Formula  Symmetry  Theory  Result
La2 Ni1 O6 Sn1  R3̄  r²SCAN+U  quadrupole coupling size (O) 3.42 MHz; highest NQR line (O) 1.01 MHz
ordered MgIn₄.₅Ga₀.₅  P4/mmm  r²SCAN  electrons per atom (filled shells, Ga 4p) 1.7; band centre from the Fermi level (filled shells, Ga 4p) -3.60 eV
B1 Ti1 W1  Fmmm  r²SCAN  permittivity at 633 nm (ε1) 8.2; permittivity at 633 nm (ε2) 24
Pd9 Sc1 Te2  P4/mmm  r²SCAN  mean Bader charge (Sc) 1.67 e; mean Bader charge (Pd) -0.25 e; mean Bader charge (Te) 0.29 e
Na2 O7 Si3  P2₁/c  r²SCAN  gap slope with pressure 48.2 meV/GPa; calculated gap slope with log volume -2.70 eV; calculated least direct gap slope with log volume -2.16 eV; hydrostatic bulk modulus 56.0 GPa
C13H13F2IN2  P-1  r²SCAN+rVV10  distance to the next valence band 0.08 eV
BaZnSnS4  Fdd2  r²SCAN+rVV10  elastic constant (C11) 73.2 GPa; elastic constant (C12) 25.5 GPa; elastic constant (C13) 22.3 GPa; elastic constant (C22) 49.6 GPa; elastic constant (C23) 27.5 GPa; elastic constant (C33) 78.4 GPa
Ce3 N2 Sb2  C2/m  r²SCAN  field gradient Vzz (Sb) 16.5 ×10²¹ V/m²; field gradient's asymmetry (Sb) 0.14; quadrupole coupling size (Sb) 217 MHz; highest NQR line (Sb) 64.8 MHz; field gradient Vzz (N) -0.43 ×10²¹ V/m²; field gradient's asymmetry (N) 0.44